r2SCAN+rVV10 gives ordered FrI₀.₂₅Cl₀.₇₅ (space group Cmmm) an energy offset between the first and second valence bands of 0.04 eV. HSE06 predicts that C10H10Cl2N2 (space group C2/c) has a theoretical VBM–CBM gap of 2.96 eV. r2SCAN predicts that Ag1 Sc1 Ti1 (space group Cmcm) has a mean Bader charge on scandium atoms of 1.35 e, a mean Bader charge on titanium atoms of -0.06 e and a mean Bader charge on silver atoms of -1.30 e. r2SCAN gives YMg3Zn (space group P21/m) a stiffness matrix element C$_{46}$ of -3.8 GPa. r2SCAN predicts that B4 Mg2 Ru5 (space group Pbam) has a resistivity × MFP, worst axis of 31.4 ×10⁻¹⁶ Ω m². r2SCAN gives Cd2 In1 Pd1 (space group P6$_3$/mmc) a minimum Pd–In interatomic distance of 2.68 Å and a minimum Pd–Cd interatomic distance of 2.80 Å. r2SCAN+rVV10 gives Bi1 Mg1 P1 Sr2 (space group Cmc2$_1$) an electron density-of-states effective mass of 0.47 m_e, a N$_C$ (300 K) of 8.1e+18 cm^-3, an E$_{CB2}$ − E$_{CB1}$ of 1.16 eV, a hole effective mass m$_p$* of 0.37 m_e, a valence band DOS mass of 0.46 m_e and a N$_v$ at 300 K of 7.9e+18 cm^-3. r2SCAN gives SiO2 (space group I-4) an energy offset between the first and second valence bands of 0.09 eV. r2SCAN predicts that Y5PtAg2 (space group Pbam) has a density of states at the Fermi energy including spin-orbit interaction of 0.92 per eV per atom. r2SCAN gives Mn3 O2 Sb2 Sr2 (space group I4/mmm) a mean Bader charge on strontium atoms of 1.51 e, a mean Bader charge on manganese atoms of 0.86 e, a mean Bader charge on antimony atoms of -1.35 e and a mean Bader charge on oxygen atoms of -1.45 e. r2SCAN gives La3Ga4Ge4 (space group Immm) a minimum Ga–Ge interatomic distance of 2.46 Å, a minimum La–Ga interatomic distance of 3.31 Å and a minimum La–Ge interatomic distance of 3.31 Å. r2SCAN predicts that Ge1 O4 Ti1 (space group Cmmm) has a theoretical VBM–CBM gap of 1.71 eV. r2SCAN predicts that F8 Hg2 Na3 (space group C2/m) has an electronic DOS at the Fermi energy of 0.41 per eV per atom. r2SCAN gives Bi2 La2 O12 Ti3 (space group Fmm2) a 5d-projected electron count per La site in the occupied bands of 1.1, a normalized first moment of the occupied La 5d projected density of states about the VBM of -2.71 eV, a 4f-projected electron count per La site in the occupied bands of 0.2, a normalized first moment of the occupied La 4f projected density of states about the VBM of -1.65 eV, a 6s-projected electron count per Bi site in the occupied bands of 1.8 and a normalized first moment of the occupied Bi 6s projected density of states about the VBM of -8.06 eV. r2SCAN predicts that LiVO2F2 (space group P21/c) has a theoretical VBM–CBM gap of 2.57 eV. r2SCAN+U gives LiCoP2O7 (space group P1) a ΔE$_f$ of -2.21 eV atom⁻¹.